Simulation summary

Compound, Case, Method, Remark, Result
interstitial H in a non-crystalline In-Sn-Zn mixed oxide (In:Sn:Zn = 4:1:1 by moles of metal), "sample #6 (150 atoms), Fermi level at the CBM, relative to ½H2", DD-PBE0, "a learned potential made the glass; the activation energy is too high, to judge by measurements on In-Ga-Zn oxides", "E_f + E_m (lowest formation energy, long-range migration barrier), q = +1 0.26 eV"
Mo(110)-(2×1)-O with O in threefold hollows at half-monolayer coverage, "gain peak (mostly the up-and-down vibration of H bonded to three Mo) in the infrared difference spectrum (after less before, reacting groups only, field normal to the surface, 20 cm-1 line width) of the step H2 → H* + H* (H2 dissociates at a bond to H), 1.1 nm² per periodic cell", r²SCAN+rVV10, not checked against measurements; the product may have lower forms, "per-cell gain in infrared absorption intensity, given as that of one equally tall line 2.9 km/mol"
the gas-phase oxidative addition Ir(CH2CHCH2)(CO)3 + HI → IrH(CH2CHCH2)I(CO)3, -, ωB97M-V//ωB97X-D3(BJ), this method missed its lab check on transition metals' reaction enthalpies; the path may end in a higher isomer of the product, enthalpy change from reactants to products at 298 K -73.4 kJ/mol; Gibbs free energy of reaction at 100 °C and 1 bar -21.9 kJ/mol; Gibbs free energy of reaction at 200 °C and 1 bar -7.4 kJ/mol; Gibbs free energy of reaction at 300 °C and 1 bar 7.2 kJ/mol; Gibbs free energy of reaction at 400 °C and 1 bar 21.8 kJ/mol
"HNMe2 adsorbed on bare tetragonal W2N(001), of the β-Mo2N type", "coverage 0.68 per nm², intact", r²SCAN+rVV10, "the surface is metastable, as it has a lower form", "energy cost of deforming the surface to its adsorbed geometry 0.12 eV; adsorbate deformation energy 0.04 eV; interaction energy of adsorbate and substrate frozen in their adsorbed geometries -1.97 eV; ΔE_c,nl on adsorption (nonlocal dispersion term) -0.38 eV"